Computed values

compound & space group & system & method & one-dimensional root-mean-square displacement of vanadium at 0 K (HSE06) [Å] & one-dimensional root-mean-square displacement of vanadium at 298 K (HSE06) [Å] \\
\hline
V$_2$P$_2$O$_7$ & #14 & element: V & harmonic phonons in HSE06 (as a correction to r²SCAN's, with PBEsol+U's Born charges) & 0.041 & 0.07 \\